r²SCAN predicts that AlRu₂Ti (P4/mmm) has a volume-normalised absorption cross-section of a small spherical particle in water over 400–700 nm of 7.2 μm²/μm³ and a volume-normalised absorption cross-section of a small spherical particle in water over 700–1350 nm of 7.4 μm²/μm³.